crystal & symmetry & theory & remark & net spin moment [μB/atom] & observed \\
\hline
Fe2O3 & R-3 & r²SCAN & - & 1.00 & Fe2O3 (γ): saturation moment per atom 0.472 μB (4.2 K) \\
Tl4Au3Te4 & P2/m & r2SCAN+rVV10 & - & 0.00 & - \\
cubic Cu$_2$NiO$_4$ & Fd-3m, no. 227 & r²SCAN & - & 0.00 & - \\
monoclinic BaFeCrF$_7$ & C2, no. 5 & r²SCAN & - & 0.00 & - \\
Na2CoO3 & Fddd & r2SCAN+U & - & 0.00 & - \\
tetragonal tribarium diarsenide & P4/mbm, no. 127 & PBE & - & 0.00 & - \\
tetragonal Ba$_3$VO$_5$ & I4/mcm, no. 140 & r²SCAN & the magnetic order is undecided & 0.00 & - \\
orthorhombic Pt$_2$Al & Pnma, no. 62 & PBE & - & 0.00 & - \\